Computed values

Formula, Symmetry, Functional, Result
Zr₂Ni₂Zn₃, C2/m, DFT-r2SCAN, formation enthalpy -0.36 eV atom⁻¹
ScCuAl, P6̄2m, DFT-r2SCAN, "absorption cross section per particle volume (C_abs/V) for a small sphere immersed in water, 400 to 700 nm 18 μm²/μm³; absorption cross section per particle volume (C_abs/V) for a small sphere immersed in water, 700 to 1350 nm 4.8 μm²/μm³"
C₂₁H₁₄N₂O₂, P1̄, r2SCAN+rVV10, nearest-neighbour bond length d(C–H) 1.08 Å; nearest-neighbour bond length d(O–N) 1.23 Å; nearest-neighbour bond length d(C–N) 1.29 Å; minimum C–C interatomic distance 1.36 Å
Cu₂PdO₄, P1̄, DFT-r2SCAN, net magnetization 0.00 μ_B/atom
Ag₂NiPdF₆, P1̄, r2SCAN+U, shear modulus μ 13.6 GPa; Young's modulus of elasticity 37.7 GPa; ν 0.39; crystal density 6.13 g/cm³; bulk modulus B 51.7 GPa; universal anisotropy factor AU 2.2
CaLaSn₄, Cmcm, DFT-r2SCAN, "ε″ (interband, 3 eV) 13; ε″ (interband, 5 eV) 6.2"
Y₆IrTe₂, P6̄2m, r2SCAN+rVV10, Te 5p electron count per atom (filled states) 4.4; DOS-weighted average of E − EF over occupied Te 5p states -4.41 eV
RbPuSiSe₄, P1̄, r2SCAN+rVV10, absolute local spin moment on Pu including SOC 4.68 μ_B; total spin moment M_spin with spin–orbit coupling (SOC) 4.85 μB per formula unit